Simulation summary

Crystal, Case, Functional, Remark, Result
"amorphous multicomponent oxide with In, Ga and Zn cations in a mole ratio of 1:3:2", "O vacancy (charge +1; the missing O was bonded to 3 Ga; nearest metals Ga at 1.7 Å, Ga at 1.9 Å, Ga at 2.2 Å, Ga at 3.4 Å and Ga at 3.5 Å)", HSE06 on r2SCAN geometries, not checked against measurements; a learned potential made the glass; this form is never the stable one in HSE06, "rms width of the whole ESR spectrum from In, Ga and H hyperfine coupling 60.2 mT; second-moment width √M2 of the full In, Ga and H ESR hyperfine envelope omitting the nucleus with the largest share of M2 15.6 mT; spin PR (fraction of the ~170-atom supercell) 0.039"
"amorphous multicomponent oxide with In, Ga and Zn cations in a mole ratio of 5:1:6", "O vacancy (charge +1; the missing O was bonded to 3 In and 1 Zn; nearest metals Zn at 1.8 Å, In at 2.3 Å, In at 2.5 Å, In at 2.8 Å and In at 2.9 Å)", LAK on r2SCAN geometries, not checked against measurements; a learned potential made the glass; it may ionize in a larger cell; this form is never the stable one in HSE06, "rms width of the whole ESR spectrum from In, Ga and H hyperfine coupling 118.0 mT; second-moment width √M2 of the full In, Ga and H ESR hyperfine envelope omitting the nucleus with the largest share of M2 15.6 mT; spin PR (fraction of the ~160-atom supercell) 0.074"
a-InZnO (In:Zn = 1:5), "interstitial H (charge 0; as H on metal; nearest metals Zn at 1.6 Å, Zn at 1.8 Å, In at 2.7 Å, Zn at 2.9 Å and Zn at 2.9 Å)", HSE06 on r2SCAN geometries, not checked against measurements; a learned potential made the glass; the structure isn't a minimum in HSE06; this form is never the stable one in HSE06, "rms width of the whole ESR spectrum from In, Ga and H hyperfine coupling 15.7 mT; second-moment width √M2 of the full In, Ga and H ESR hyperfine envelope omitting the nucleus with the largest share of M2 7.2 mT; spin PR (fraction of the ~150-atom supercell) 0.052"
amorphous Ga-Zn oxide (Ga:Zn = 1:2), "interstitial H (charge 0; as H on metal; nearest metals Zn at 1.7 Å, Zn at 1.9 Å, Zn at 2.9 Å, Zn at 3.0 Å and Ga at 3.1 Å)", HSE06 on r2SCAN geometries, not checked against measurements; a learned potential made the glass; this form is never the stable one in HSE06, "rms width of the whole ESR spectrum from In, Ga and H hyperfine coupling 14.6 mT; second-moment width √M2 of the full In, Ga and H ESR hyperfine envelope omitting the nucleus with the largest share of M2 1.5 mT; spin PR (fraction of the ~160-atom supercell) 0.040"
a-GaZnO (Ga:Zn = 1:5), "O vacancy holding one H (charge 0; as H on metal; the missing O was bonded to 1 Ga and 3 Zn; nearest metals Ga at 1.6 Å, Zn at 2.0 Å, Zn at 2.1 Å, Zn at 2.8 Å and Ga at 3.2 Å)", LAK on r2SCAN geometries, not checked against measurements; a learned potential made the glass; this form is never the stable one in HSE06, "rms width of the whole ESR spectrum from In, Ga and H hyperfine coupling 48.3 mT; second-moment width √M2 of the full In, Ga and H ESR hyperfine envelope omitting the nucleus with the largest share of M2 3.8 mT; spin PR (fraction of the ~150-atom supercell) 0.054"
a-GaZnO (Ga:Zn = 5:1), "O vacancy (charge +1; the missing O was bonded to 3 Ga; nearest metals Ga at 1.6 Å, Ga at 2.3 Å, Ga at 2.5 Å, Ga at 2.9 Å and Ga at 3.3 Å)", HSE06 on r2SCAN geometries, not checked against measurements; a learned potential made the glass; it may ionize in a larger cell; this form is never the stable one in HSE06, "rms width of the whole ESR spectrum from In, Ga and H hyperfine coupling 122.3 mT; second-moment width √M2 of the full In, Ga and H ESR hyperfine envelope omitting the nucleus with the largest share of M2 7.4 mT; spin PR (fraction of the ~170-atom supercell) 0.022"
"amorphous multicomponent oxide with In, Ga and Zn cations in a mole ratio of 2:3:1", "O vacancy holding one H (charge 0; as H on metal; the missing O was bonded to 2 Ga and 1 Zn; nearest metals Zn at 2.1 Å, In at 2.1 Å, In at 2.5 Å, Ga at 3.2 Å and Ga at 3.6 Å)", LAK on r2SCAN geometries, not checked against measurements; a learned potential made the glass; this form is never the stable one in HSE06, "rms width of the whole ESR spectrum from In, Ga and H hyperfine coupling 601.8 mT; second-moment width √M2 of the full In, Ga and H ESR hyperfine envelope omitting the nucleus with the largest share of M2 11.9 mT; spin PR (fraction of the ~170-atom supercell) 0.029"
"amorphous multicomponent oxide with In, Ga and Zn cations in a mole ratio of 1:3:6", "O vacancy (charge +1; the missing O was bonded to 2 Ga and 2 Zn; nearest metals Ga at 1.8 Å, Zn at 2.2 Å, Zn at 2.4 Å, Ga at 3.0 Å and Zn at 3.1 Å)", HSE06 on r2SCAN geometries, not checked against measurements; a learned potential made the glass; it may ionize in a larger cell; this form is never the stable one in HSE06, "rms width of the whole ESR spectrum from In, Ga and H hyperfine coupling 74.6 mT; second-moment width √M2 of the full In, Ga and H ESR hyperfine envelope omitting the nucleus with the largest share of M2 16.2 mT; spin PR (fraction of the ~150-atom supercell) 0.037"
glassy Ga2O3, "O vacancy holding one H (charge 0; as H on metal; the missing O was bonded to 3 Ga; nearest metals Ga at 1.7 Å, Ga at 1.8 Å, Ga at 1.9 Å, Ga at 3.3 Å and Ga at 3.3 Å)", LAK on r2SCAN geometries, not checked against measurements; a learned potential made the glass; this form is never the stable one in HSE06, "rms width of the whole ESR spectrum from In, Ga and H hyperfine coupling 120.8 mT; second-moment width √M2 of the full In, Ga and H ESR hyperfine envelope omitting the nucleus with the largest share of M2 24.3 mT; spin PR (fraction of the ~180-atom supercell) 0.031"
a-InGaZnO4 model prepared by cooling at 3 K/ps, "O vacancy (charge +1; the missing O was bonded to 1 Ga and 2 Zn; nearest metals Ga at 1.5 Å, Zn at 2.0 Å, Zn at 2.0 Å, Ga at 2.9 Å and Ga at 3.0 Å)", r2SCAN meta-GGA, not checked against measurements; a learned potential made the glass; this form is never the stable one in HSE06, "rms width of the whole ESR spectrum from In, Ga and H hyperfine coupling 79.8 mT; second-moment width √M2 of the full In, Ga and H ESR hyperfine envelope omitting the nucleus with the largest share of M2 23.0 mT; spin PR (fraction of the ~170-atom supercell) 0.046"
a-InZnO (In:Zn = 1:1), "O vacancy (charge +1; the missing O was bonded to 1 In and 2 Zn; nearest metals Zn at 1.7 Å, Zn at 1.9 Å, In at 2.1 Å, Zn at 3.4 Å and Zn at 3.5 Å)", r2SCAN meta-GGA, not checked against measurements; a learned potential made the glass; this form is never the stable one in HSE06, "rms width of the whole ESR spectrum from In, Ga and H hyperfine coupling 31.0 mT; second-moment width √M2 of the full In, Ga and H ESR hyperfine envelope omitting the nucleus with the largest share of M2 4.8 mT; spin PR (fraction of the ~160-atom supercell) 0.086"
"amorphous multicomponent oxide with In, Ga and Zn cations in a mole ratio of 3:2:1", "O vacancy holding one H (charge 0; as H on metal; the missing O was bonded to 2 In and 1 Ga; nearest metals Ga at 1.9 Å, In at 2.0 Å, In at 2.3 Å, Ga at 3.3 Å and Zn at 3.4 Å)", r2SCAN meta-GGA, not checked against measurements; a learned potential made the glass; it may ionize in a larger cell; this form is never the stable one in HSE06, "rms width of the whole ESR spectrum from In, Ga and H hyperfine coupling 123.1 mT; second-moment width √M2 of the full In, Ga and H ESR hyperfine envelope omitting the nucleus with the largest share of M2 26.5 mT; spin PR (fraction of the ~170-atom supercell) 0.031"
a-InZnO (In:Zn = 1:2), "interstitial H (charge 0; as H on metal; nearest metals Zn at 1.7 Å, Zn at 1.8 Å, In at 2.8 Å, Zn at 2.9 Å and Zn at 3.3 Å)", HSE06 on r2SCAN geometries, not checked against measurements; a learned potential made the glass; the structure isn't a minimum in HSE06; this form is never the stable one in HSE06, "rms width of the whole ESR spectrum from In, Ga and H hyperfine coupling 14.4 mT; second-moment width √M2 of the full In, Ga and H ESR hyperfine envelope omitting the nucleus with the largest share of M2 9.0 mT; spin PR (fraction of the ~160-atom supercell) 0.036"
"amorphous multicomponent oxide with In, Ga and Zn cations in a mole ratio of 1:4:1", "O vacancy (charge +1; the missing O was bonded to 1 In and 2 Ga; nearest metals Ga at 1.7 Å, Ga at 2.2 Å, In at 2.5 Å, Ga at 3.1 Å and Ga at 3.4 Å)", r2SCAN meta-GGA, not checked against measurements; a learned potential made the glass; this form is never the stable one in HSE06, "rms width of the whole ESR spectrum from In, Ga and H hyperfine coupling 103.0 mT; second-moment width √M2 of the full In, Ga and H ESR hyperfine envelope omitting the nucleus with the largest share of M2 6.5 mT; spin PR (fraction of the ~170-atom supercell) 0.027"
a-InZnO (In:Zn = 1:3), O vacancy (charge +1), HSE06 on r2SCAN geometries, not checked against measurements; a learned potential made the glass; such forms are almost never the stable ones; most sites may ionize in a larger cell; some sites ionize in HSE06, "mean overall electron spin resonance rms line width due to In, Ga and H hyperfine structure across 16 sites 150.8 mT; standard deviation σ of the entire electron paramagnetic resonance spectrum due to indium, gallium and hydrogen hyperfine splittings, smallest of 16 sites 10.9 mT; greatest overall electron spin resonance rms line width due to In, Ga and H hyperfine structure among 16 sites 450.7 mT; 1σ spread over 16 sites in the rms width of the full EPR spectrum due to In, Ga and H hyperfine splittings 163.6 mT"
amorphous Ga-Zn oxide (Ga:Zn = 1:1), "O vacancy (charge +1; the missing O was bonded to 1 Ga and 2 Zn; nearest metals Ga at 1.7 Å, Zn at 2.0 Å, Zn at 2.1 Å, Zn at 2.9 Å and Zn at 3.8 Å)", LAK on r2SCAN geometries, not checked against measurements; a learned potential made the glass; this form is never the stable one in HSE06, "rms width of the whole ESR spectrum from In, Ga and H hyperfine coupling 92.5 mT; second-moment width √M2 of the full In, Ga and H ESR hyperfine envelope omitting the nucleus with the largest share of M2 2.0 mT; spin PR (fraction of the ~160-atom supercell) 0.038"
a-GaZnO (Ga:Zn = 2:1), "O vacancy (charge +1; the missing O was bonded to 1 Ga and 2 Zn; nearest metals Zn at 1.5 Å, Ga at 2.0 Å, Zn at 2.8 Å, Ga at 3.0 Å and Zn at 3.1 Å)", r2SCAN meta-GGA, not checked against measurements; a learned potential made the glass; this form is never the stable one in HSE06, "rms width of the whole ESR spectrum from In, Ga and H hyperfine coupling 26.0 mT; second-moment width √M2 of the full In, Ga and H ESR hyperfine envelope omitting the nucleus with the largest share of M2 2.2 mT; spin PR (fraction of the ~170-atom supercell) 0.047"
"amorphous multicomponent oxide with In, Ga and Zn cations in a mole ratio of 4:1:1", "O vacancy holding one H (charge 0; as H on metal; the missing O was bonded to 3 In and 1 Zn; nearest metals Zn at 1.6 Å, In at 2.1 Å, In at 2.2 Å, In at 3.6 Å and In at 3.6 Å)", HSE06 on r2SCAN geometries, not checked against measurements; a learned potential made the glass; this form is never the stable one in HSE06, "rms width of the whole ESR spectrum from In, Ga and H hyperfine coupling 502.1 mT; second-moment width √M2 of the full In, Ga and H ESR hyperfine envelope omitting the nucleus with the largest share of M2 54.2 mT; spin PR (fraction of the ~170-atom supercell) 0.035"
"amorphous multicomponent oxide with In, Ga and Zn cations in a mole ratio of 2:1:2", "O vacancy (charge +1; the missing O was bonded to 1 In, 1 Ga and 1 Zn; nearest metals Ga at 1.9 Å, Zn at 2.1 Å, Zn at 2.6 Å, In at 3.0 Å and Ga at 3.7 Å)", r2SCAN meta-GGA, not checked against measurements; a learned potential made the glass; this form is never the stable one in HSE06, "rms width of the whole ESR spectrum from In, Ga and H hyperfine coupling 64.6 mT; second-moment width √M2 of the full In, Ga and H ESR hyperfine envelope omitting the nucleus with the largest share of M2 13.9 mT; spin PR (fraction of the ~160-atom supercell) 0.044"
"amorphous multicomponent oxide with In, Ga and Zn cations in a mole ratio of 2:1:1", "interstitial H (charge 0; as H on metal; nearest metals Zn at 1.8 Å, Zn at 1.9 Å, In at 2.0 Å, Zn at 2.4 Å and Ga at 3.2 Å)", r2SCAN meta-GGA, not checked against measurements; a learned potential made the glass; this form is never the stable one in HSE06, "rms width of the whole ESR spectrum from In, Ga and H hyperfine coupling 20.1 mT; second-moment width √M2 of the full In, Ga and H ESR hyperfine envelope omitting the nucleus with the largest share of M2 14.6 mT; spin PR (fraction of the ~170-atom supercell) 0.056"
"amorphous multicomponent oxide with In, Ga and Zn cations in a mole ratio of 3:1:2", "interstitial H (charge 0; as H on metal; nearest metals Zn at 1.7 Å, Zn at 1.9 Å, In at 2.7 Å, Ga at 3.1 Å and In at 3.3 Å)", HSE06 on r2SCAN geometries, not checked against measurements; a learned potential made the glass; the structure isn't a minimum in HSE06; this form is never the stable one in HSE06, "rms width of the whole ESR spectrum from In, Ga and H hyperfine coupling 17.3 mT; second-moment width √M2 of the full In, Ga and H ESR hyperfine envelope omitting the nucleus with the largest share of M2 6.4 mT; spin PR (fraction of the ~170-atom supercell) 0.033"
a-InGaO (In:Ga = 1:1), "interstitial H (charge 0; as H on metal; nearest metals In at 1.9 Å, Ga at 2.3 Å, In at 2.5 Å, Ga at 2.9 Å and In at 3.1 Å)", LAK on r2SCAN geometries, not checked against measurements; a learned potential made the glass; the structure isn't a minimum in HSE06; this form is never the stable one in HSE06, "rms width of the whole ESR spectrum from In, Ga and H hyperfine coupling 41.9 mT; second-moment width √M2 of the full In, Ga and H ESR hyperfine envelope omitting the nucleus with the largest share of M2 20.2 mT; spin PR (fraction of the ~180-atom supercell) 0.028"
a-InGaO (In:Ga = 1:5), "O vacancy (charge +1; the missing O was bonded to 3 Ga; nearest metals Ga at 1.8 Å, Ga at 1.8 Å, Ga at 2.1 Å, Ga at 3.6 Å and Ga at 3.7 Å)", HSE06 on r2SCAN geometries, not checked against measurements; a learned potential made the glass; this form is never the stable one in HSE06, "rms width of the whole ESR spectrum from In, Ga and H hyperfine coupling 102.8 mT; second-moment width √M2 of the full In, Ga and H ESR hyperfine envelope omitting the nucleus with the largest share of M2 10.9 mT; spin PR (fraction of the ~180-atom supercell) 0.029"
"amorphous multicomponent oxide with In, Ga and Zn cations in a mole ratio of 1:2:1", "O vacancy (charge +1; the missing O was bonded to 1 In and 2 Ga; nearest metals Ga at 1.8 Å, Ga at 2.3 Å, In at 3.3 Å, In at 3.3 Å and Ga at 3.5 Å)", HSE06 on r2SCAN geometries, not checked against measurements; a learned potential made the glass; this form is never the stable one in HSE06, "rms width of the whole ESR spectrum from In, Ga and H hyperfine coupling 147.4 mT; second-moment width √M2 of the full In, Ga and H ESR hyperfine envelope omitting the nucleus with the largest share of M2 5.2 mT; spin PR (fraction of the ~170-atom supercell) 0.017"